an isolated pair of neutral Al and Cr atoms, lowest electronic state found, head-on collision, by centre-of-mass energy / scalar-relativistic CCSD(T) (remark: not checked against measurements; less sure, as one determinant describes the pair poorly) / minimum internuclear distance at a collision energy of 10 eV: 1.444 Å / minimum internuclear distance at a collision energy of 30 eV: 1.171 Å / minimum internuclear distance at a collision energy of 100 eV: 0.908 Å
single gas-phase pair of neutral Ga and Pd atoms, head-on impact, CM-frame energies, lowest electronic state obtained / scalar-relativistic Hartree-Fock (remark: not checked against measurements) / minimum internuclear distance at a collision energy of 1 eV: 1.874 Å / minimum internuclear distance at a collision energy of 3 eV: 1.775 Å / minimum internuclear distance at a collision energy of 10 eV: 1.572 Å / minimum internuclear distance at a collision energy of 30 eV: 1.355 Å / minimum internuclear distance at a collision energy of 100 eV: 1.102 Å / minimum internuclear distance at a collision energy of 300 eV: 0.857 Å
single gas-phase pair of neutral Al and In atoms, head-on impact, CM-frame energies, lowest electronic state obtained / scalar-relativistic Hartree-Fock (remark: not checked against measurements) / minimum internuclear distance at a collision energy of 1000 eV: 0.532 Å / minimum internuclear distance at a collision energy of 3000 eV: 0.3603 Å
an isolated pair of neutral As and Mo atoms, lowest electronic state found, head-on collision, by centre-of-mass energy / scalar-relativistic MP2 (remark: not checked against measurements) / minimum internuclear distance at a collision energy of 1 eV: 1.800 Å / minimum internuclear distance at a collision energy of 3 eV: 1.718 Å / minimum internuclear distance at a collision energy of 10 eV: 1.572 Å / minimum internuclear distance at a collision energy of 30 eV: 1.374 Å / minimum internuclear distance at a collision energy of 300 eV: 0.858 Å / minimum internuclear distance at a collision energy of 1000 eV: 0.621 Å
single gas-phase pair of neutral O and I atoms, head-on impact, CM-frame energies, lowest electronic state obtained / scalar-relativistic PBE0 (remark: not checked against measurements) / minimum internuclear distance at a collision energy of 1000 eV: 0.4741 Å / minimum internuclear distance at a collision energy of 3000 eV: 0.3072 Å
single gas-phase pair of neutral Kr and Ta atoms, head-on impact, CM-frame energies, lowest electronic state obtained / scalar-relativistic ωB97M-V (remark: not checked against measurements) / minimum internuclear distance at a collision energy of 300 eV: 0.929 Å / minimum internuclear distance at a collision energy of 1000 eV: 0.683 Å / minimum internuclear distance at a collision energy of 3000 eV: 0.505 Å
an isolated pair of neutral B and Rb atoms, lowest electronic state found, head-on collision, by centre-of-mass energy / scalar-relativistic CCSD(T) (remark: not checked against measurements) / minimum internuclear distance at a collision energy of 1000 eV: 0.369 Å / minimum internuclear distance at a collision energy of 3000 eV: 0.221 Å
an isolated pair of neutral Ti and Lu atoms, lowest electronic state found, head-on collision, by centre-of-mass energy / scalar-relativistic CCSD(T) (remark: not checked against measurements) / minimum internuclear distance at a collision energy of 10 eV: 1.560 Å / minimum internuclear distance at a collision energy of 30 eV: 1.324 Å
single gas-phase pair of neutral Si and Cd atoms, head-on impact, CM-frame energies, lowest electronic state obtained / scalar-relativistic r²SCAN (remark: not checked against measurements) / minimum internuclear distance at a collision energy of 1 eV: 1.946 Å / minimum internuclear distance at a collision energy of 3 eV: 1.799 Å / minimum internuclear distance at a collision energy of 10 eV: 1.555 Å / minimum internuclear distance at a collision energy of 30 eV: 1.291 Å / minimum internuclear distance at a collision energy of 100 eV: 1.015 Å / minimum internuclear distance at a collision energy of 300 eV: 0.786 Å
single gas-phase pair of neutral V and Sr atoms, head-on impact, CM-frame energies, lowest electronic state obtained / scalar-relativistic LDA (remark: not checked against measurements) / minimum internuclear distance at a collision energy of 1000 eV: 0.569 Å / minimum internuclear distance at a collision energy of 3000 eV: 0.3918 Å
an isolated pair of neutral Fe and In atoms, lowest electronic state found, head-on collision, by centre-of-mass energy / scalar-relativistic r²SCAN (remark: not checked against measurements) / minimum internuclear distance at a collision energy of 1000 eV: 0.611 Å / minimum internuclear distance at a collision energy of 3000 eV: 0.4363 Å
single gas-phase pair of neutral Cl and Pd atoms, head-on impact, CM-frame energies, lowest electronic state obtained / scalar-relativistic r²SCAN (remark: not checked against measurements) / minimum internuclear distance at a collision energy of 1 eV: 1.692 Å / minimum internuclear distance at a collision energy of 3 eV: 1.619 Å / minimum internuclear distance at a collision energy of 10 eV: 1.465 Å / minimum internuclear distance at a collision energy of 30 eV: 1.262 Å / minimum internuclear distance at a collision energy of 100 eV: 1.011 Å / minimum internuclear distance at a collision energy of 300 eV: 0.795 Å
an isolated pair of neutral S and Ir atoms, lowest electronic state found, head-on collision, by centre-of-mass energy / scalar-relativistic PBE0 (remark: not checked against measurements) / minimum internuclear distance at a collision energy of 300 eV: 0.823 Å / minimum internuclear distance at a collision energy of 1000 eV: 0.589 Å / minimum internuclear distance at a collision energy of 3000 eV: 0.4158 Å
single gas-phase pair of neutral Zn and Se atoms, head-on impact, CM-frame energies, lowest electronic state obtained / scalar-relativistic ωB97M-V (remark: not checked against measurements) / minimum internuclear distance at a collision energy of 1000 eV: 0.581 Å / minimum internuclear distance at a collision energy of 3000 eV: 0.4046 Å
single gas-phase pair of neutral Ar and Hg atoms, head-on impact, CM-frame energies, lowest electronic state obtained / scalar-relativistic ωB97M-V (remark: not checked against measurements) / minimum internuclear distance at a collision energy of 1 eV: 2.485 Å / minimum internuclear distance at a collision energy of 3 eV: 2.134 Å / minimum internuclear distance at a collision energy of 10 eV: 1.756 Å / minimum internuclear distance at a collision energy of 30 eV: 1.439 Å / minimum internuclear distance at a collision energy of 100 eV: 1.120 Å / minimum internuclear distance at a collision energy of 300 eV: 0.864 Å
single gas-phase pair of neutral O and Ar atoms, head-on impact, CM-frame energies, lowest electronic state obtained / scalar-relativistic PBE0 (remark: not checked against measurements) / minimum internuclear distance at a collision energy of 1000 eV: 0.3436 Å / minimum internuclear distance at a collision energy of 3000 eV: 0.2097 Å